DFT results

crystal; symmetry; case; method; remark; result
amorphous oxide with a metal composition of In:Ga:Zn = 1:1:4; -; "O atom (of a hydroxyl; neighbours Zn at 2.01 Å (which has 4 O), Zn at 2.09 Å (5 O), In at 2.21 Å (6 O); H at 0.974 Å; 0.97 Å from the defect) at interstitial H (charge +1; as a hydroxyl; nearest metals Zn at 2.3 Å, Zn at 2.5 Å, Zn at 2.5 Å, In at 2.6 Å and Ga at 2.7 Å), 1 eV broadening, energies calibrated against the measured ZnO peak"; r2SCAN with a full core hole; "such values missed their lab check; a learned potential made the glass"; "onset energy of the oxygen K-edge NEXAFS spectrum at the 0.25 Mb level 533.77 eV; centre of gravity of the oxygen K-edge X-ray absorption spectrum over 528–548 eV 539.49 eV; E_peak (O K-edge XAS, peak 1 of 2) 537.1 eV; photon energy of O K-edge absorption peak 2 of 2 545.0 eV"
amorphous InGaZnO₄; -; "O atom (bonded to 1 In, 2 Ga and 1 Zn; 3.33 Å from the defect) at an O vacancy holding one H (charge -1; as H on metal; the missing O was bonded to 3 In and 1 Ga; nearest metals In at 1.6 Å, In at 1.8 Å, In at 2.2 Å, Zn at 3.5 Å and Ga at 3.6 Å)"; HSE06 on r2SCAN geometries; "such values missed their lab check; a learned potential made the glass; metals trap two of the electrons, and in HSE06 such forms are almost never as stable as charge +1"; oxygen-17 quadrupolar coupling C_Q 3.58 MHz
amorphous In-Zn oxide (In:Zn = 1:3); -; "O atom (neighbours Zn at 1.93 Å (which has 4 O), Zn at 1.94 Å (4 O), Zn at 1.97 Å (4 O), Zn at 1.97 Å (4 O); 2.82 Å from the defect) at an O vacancy (charge 0; the missing O was bonded to 1 In and 3 Zn; nearest metals Zn at 1.7 Å, In at 1.9 Å, Zn at 2.1 Å, Zn at 2.4 Å and Zn at 3.2 Å), 1 eV broadening, energy scale calibrated to ZnO's measured peak"; r2SCAN with a full core hole; "not checked against measurements; a learned potential made the glass; it may ionize in a larger cell"; "X-ray absorption cross-section σ at O K-edge peak 1 of 3 1.14 Mb; oxygen K-edge photoabsorption cross section at peak 2 of 3 0.95 Mb; oxygen K-edge X-ray absorption cross section at peak 3 of 3 0.50 Mb"
ZnO; -; gold-for-zinc substitution (AuZn), charge 0, spin 1/2, about Cs symmetry, nucleus: O with 4 Zn at 1.98 Å, 3.23 Å from the atom with the most spin; DD-PBE0 on HSE06 geometries; rough, as it's sensitive to the k-mesh; "isotropic part of the ¹⁷O hyperfine tensor -5.91 MHz; uniaxial hyperfine constant b of the oxygen-17 nucleus (A∥ = a + 2b) -1.36 MHz"
PtF₅ on Pt(111); -; -; optB88-vdW//rev-vdW-DF2; the same calculation in rev-vdW-DF2 missed its lab check; "adsorbate binding energy (negative = attractive) -3.69 eV; energy of formation from Pt(s), HF(g) and H₂(g) 3.86 eV"
beta-Ga₂O₃; C2/m; carbon-for-oxygen substitution paired with a nitrogen-for-oxygen substitution (CO–NO), charge +3, at a 3-fold site of O, C1 symmetry, atom: the defect's C, with 1 N, 1 O and 1 Ga as neighbours; r2SCAN; the structure may be metastable in r2SCAN; "ωE (stiffest axis, all other atoms clamped) 1177 1/cm; middle principal Einstein frequency of the atom with the rest of the lattice held fixed 873 1/cm; lowest principal Einstein frequency of the atom with the rest of the lattice held fixed 535 1/cm"
gaseous RuF2(CO)4; -; name: tetracarbonyldifluororuthenium; PBE0-D3(BJ)//ωB97X-D3(BJ); not checked against measurements; "IE_v 9.79 eV; IE_ad 9.32 eV; vertical electron affinity (VEA) 0.91 eV; adiabatic electron affinity (optimised anion fragmented but still loosely held together) 1.65 eV; negative-ion vertical detachment energy (ion made up of loosely held fragments) 3.20 eV"
gaseous ScBr3; -; name: scandium tribromide; ωB97X-D3(BJ); -; zero-point vibrational energy 0.075 eV
aluminum substituted for hafnium and complexed with one oxygen vacancy at the head-to-tail 90° (011) domain boundary in orthorhombic HfO₂ (space group Pca21); -; a twin that exchanges b and c, by the operation (a,c,b), charge +1, defect at (0, 0, 0) and (0.25, -0.25, -0.25) of the non-polar parent's cell, 3-fold O site, one defect per 74 Å² of wall, wall moving with oxygen staying in its cation tetrahedron; LDA on r2SCAN+rVV10 geometries; not checked against measurements; total barrier to moving the same area of domain wall with no defect present 0.088 eV
N on O's site in amorphous In-Ga-Zn oxide (In:Ga:Zn = 1:2:1); -; at an O site originally bonded to Ga at 1.84 Å, Ga at 1.93 Å, In at 2.10 Å, Zn at 2.30 Å; DD-PBE0; "a learned potential made the glass; not checked against measurements, and a related check on crystals missed; one site in one model"; "ΔE_rxn of O vacancy filling (½N₂ reference, charge 0 → -1, EF = EC, negative when favored) -0.64 eV; ΔE_rxn of O vacancy filling (½N₂ reference, charge +2 → -1, EF = EC, negative when favored) -2.27 eV"
gas-phase reaction SiH₃N(CH₃)₂ + HI → SiH₃I + HN(CH₃)₂; -; -; ωB97M-V//ωB97X-D3(BJ); this method missed its lab check on activation energies; H(TS) − ΣH(isolated starting reactants) at 298 K for step 2 of 2 on the singlet path -19.5 kJ mol⁻¹
the reaction W(OH)Cl4* → WOCl4* + H* on W(110); -; -; rev-vdW-DF2; -; "d(O–H) at the transition state for the bond being cleaved 1.30 Å; magnitude of the imaginary vibrational wavenumber at the saddle point, slab kept rigid 1526 1/cm; q_Bader(ads) at the TS -1.68 e; zero-point energy contribution to the forward activation barrier -0.20 eV"
the gas-phase reaction Rh(acac)(cod) + H2 → RhH(cod) + Hacac; -; acac: acetylacetonato, cod: 1,5-cyclooctadiene; CCSD(T)//PBE0-D3(BJ); not checked against measurements; ΔH(298 K) of reaction 188.0 kJ mol⁻¹
amorphous MoO₃ slab with a surface OH density of 4.1 per nm², modeling the native oxide on molybdenum; -; "reaction Hf(NMe2)4 → Hf(NMe2)3* + NMe2* (Hf(NMe2)4 = tetrakis(dimethylamido)hafnium) at a full inhibitor layer of acetic acid (bound by AcOH + OH* → C2H3O2* + H2O; 4.1 per nm²), less one molecule per cell,, lateral cell area: 1.46 nm²"; r2SCAN+rVV10; "not checked against measurements; a structure isn't fully relaxed; one patch of a glass that a learned potential made; other bonds change too; the reference layer relaxed to a lower form"; adsorbed-product state energy with respect to the isolated reactants -1.87 eV
an isolated pair of neutral Rh and I atoms; -; lowest electronic state found, classical scattering by the repulsive part of the potential, by centre-of-mass energy; scalar-relativistic MP2; not checked against measurements; elastic momentum-transfer cross section Qm at 100 eV 5.32 Å²
reaction Al(Me-amd)(CH3)* → Al(CH3)* + Me-amd* on Cu(111); -; Me-amd: N,N'-dimethylacetamidinate; rev-vdW-DF2; this method puts whole depositions too far uphill; surface reaction energy ΔE, each adsorbate in its own cell 0.94 eV
A15 Nb₃Rh; -; crystal structure from r2SCAN; r2SCAN+SOC + Boltzmann transport with a constant relaxation time; the same calculation in r2SCAN missed its lab check on Hall coefficients for a constant mean free path; low-field ordinary Hall constant at 295 K (positive if hole-like) -0.110 ×10⁻¹⁰ m³/C
O vacancy in amorphous In–Zn–O with a cation ratio In:Zn of 2:1; -; -; DD-PBE0; "a learned potential made the glass; not checked against measurements"; sample-to-sample standard deviation of the long-range migration barrier out of the deepest site, charge state +2 0.19 eV
amorphous In-Ga-Zn oxide (In:Ga:Zn = 2:1:1); -; "O atom (bonded to 2 In and 1 Ga; 3.53 Å from the defect) at interstitial H (charge -1; as a hydroxyl; nearest metals Ga at 2.4 Å, Zn at 2.5 Å, In at 2.6 Å, Zn at 2.7 Å and Ga at 3.1 Å)"; r2SCAN; "not checked against measurements; a learned potential made the glass; metals trap two of the electrons, and in HSE06 such forms are almost never as stable as charge +1; includes a lasting rearrangement of the glass; without the cell's charged background, about 0.2 eV higher per unit of positive charge; with the core hole its sign may differ"; "initial-state O 1s binding energy relative to the average for oxygen in the defect-free film -0.24 eV; initial-state contribution to the O 1s binding energy shift, referenced to the same atom with no defect present 0.05 eV"
Al(CH₃)Br₂* → AlBr₂* + CH₃* on Al-terminated γ-TiAl(110); -; -; rev-vdW-DF2; this method missed its lab check; "activation energy from the adsorbed reactant 0.32 eV; apparent activation energy relative to the gas-phase reactant -1.48 eV"
adsorbed CH₃F on a fluorinated monoclinic HfO₂ (1̄11) surface carrying 18.3 F atoms per nm²; -; coverage 0.76 × 10¹⁴ cm⁻², molecular state; RPBE-D3//r2SCAN+rVV10; "not checked against measurements; the surface is metastable, as it has a lower form; a bond of the surface opens"; electronic adsorption energy ΔE_ads, exothermic negative -0.31 eV
wz-GaN with a cation-site Er concentration of 16.7%; -; 0 GPa, Ga₄₀Er₈N₄₈ quasirandom supercell, single configuration; PBEsol; not checked against measurements; longitudinal wave velocity along the c axis at constant electric displacement 6.50 km/s
F⁻-assisted hydrolysis of the Si–O bond in Si(OSiH₃)F₂-OSiH₃ (SiO₂ cluster model) in aqueous solution; -; microsolvated by 3 extra waters, 1 mol/L etchant, associative route; ωB97M-V/C-PCM//B3LYP-D4; this method missed its lab check; "ΔG(separated reactants → reactant complex) at 25 °C 23.7 kJ mol⁻¹; first transition-state free energy referenced to the reactants at infinite separation (silicon–oxygen bond formation, 25 °C) 41.5 kJ mol⁻¹; Gibbs free energy of the first intermediate (adduct) relative to the separated reactants at 25 °C 6.2 kJ mol⁻¹; ΔG of TS2 vs. separated reactants (H transfer, 25 °C) 21.0 kJ mol⁻¹; Gibbs energy ΔG of the 2nd intermediate (addition complex) relative to the infinitely separated reactants at 25 °C 8.1 kJ mol⁻¹; ΔG‡ for Si-O cleavage with H transfer via TS3 measured from the separated reactants at 25 °C 38.8 kJ mol⁻¹"
tetragonal (P42/nmc) Hf0.5Zr0.5O2 with Si on 12.5% of the cation sites; -; stress-free, one quasi-random Hf14Zr14Si4O64 cell; PBEsol; "the same calculation in r2SCAN+rVV10 missed its lab check; the tetragonal cell is distorted, and is tetragonal only on average"; energy relative to the antipolar Pbca phase -121.5 meV per formula unit
elementary step SiH₃Cl* → SiH₃* + Cl* at the Si/Ti-terminated (0001) surface of Ti₅Si₃; -; -; RPBE//rev-vdW-DF2; "its magnetic state may differ from rev-vdW-DF2's; the program warned about an electronic state; an earlier saddle may be higher; it probably has a faster way to split; no saddle, and the path may rise further"; "barrier along the proposed path, relative to the adsorbed reactant 0.03 eV; Ea,app along the proposed path (gas-phase reactant as reference) -1.68 eV"
wz-GaN with a cation-site Lu concentration of 16.7%; -; (0001)-oriented film at -3% biaxial strain, single Ga₄₀Lu₈N₄₈ special quasirandom structure; r2SCAN+rVV10; -; "crystallographic density 7.237 g cm⁻³; effective polar phonon frequency normal to the c axis 563 1/cm; effective polar phonon frequency (∥ c) 528 1/cm"
GaN; -; lithium-for-gallium substitution (LiGa), charge 0, spin 1, about Cs symmetry, nucleus: Ga with 4 N at 1.92 to 1.96 Å, 1.96 Å from the atom with the most spin, mean of 3 alike; r2SCAN on HSE06 geometries; "the isotropic part lacks core polarization; in a test radical the isotropic part was over 25% off the all-electron value"; "⁶⁹Ga isotropic hyperfine coupling -46.8 MHz; dipolar hyperfine coupling T(⁶⁹Ga) (A∥ = A_iso + 2T) 0.77 MHz"
amorphous oxide with a metal composition of In:Ga:Zn = 2:3:1; -; "H atom (neighbours Ga at 1.63 Å (which has 4 O), Zn at 1.70 Å (3 O); nearest O at 2.51 and 2.57 Å) at an O vacancy holding two H (charge 0; as two H on metals; the missing O was bonded to 1 In and 2 Ga; nearest metals Ga at 1.8 Å, In at 2.1 Å, Ga at 2.5 Å, Zn at 3.3 Å and Ga at 3.4 Å)"; HSE06 on r2SCAN geometries; "such values missed their lab check, which had only other elements; a learned potential made the glass"; "²H C_Q 0.093 MHz; asymmetry parameter of the nuclear quadrupole interaction 0.09"
Si; -; boron substitutional paired with an indium substitutional (BSi–InSi), charge -1, spin 1/2, about C3v symmetry, nucleus: Si with 4 Si at 2.36 to 2.39 Å, 3.54 Å from the atom with the most spin, mean of 3 alike; r2SCAN on HSE06 geometries; the isotropic part lacks core polarization; "isotropic HFCC of ²⁹Si -34.4 MHz; ²⁹Si dipolar hyperfine coupling T (A∥ = a_iso + 2T) -6.52 MHz"
GaAs; -; nitrogen-for-arsenic substitution paired with the arsenic vacancy (NAs–VAs), charge -1, C1 symmetry, local vibrational mode: the highest of 3; RPBE at r2SCAN's lattice; -; vibrational wavenumber in the harmonic approximation using a cell with 64 sites and a single k point 456 1/cm
an isolated pair of neutral P and V atoms; -; lowest electronic state found, classical scattering by the repulsive part of the potential, by centre-of-mass energy; scalar-relativistic r2SCAN; not checked against measurements; "elastic momentum-transfer cross section Qm at 100 eV 3.09 Å²; elastic momentum-transfer cross section Qm at 300 eV 1.86 Å²; elastic momentum-transfer cross section Qm at 1000 eV 0.857 Å²; elastic momentum-transfer cross section Qm at 3000 eV 0.382 Å²"
AlAs; -; arsenic vacancy paired with the hydrogen interstitial (V_As–Hᵢ), charge -2, Cs symmetry, local vibrational mode: the 2nd highest of 4, a bend or wag of H across its bonds to Al and Al; r2SCAN; less sure, as it changed much in a smaller cell; "fractional contribution of the defect's hydrogen atom to the kinetic energy of the mode 0.89; displacement angle θ relative to ⟨110⟩ (defect H) 0 °"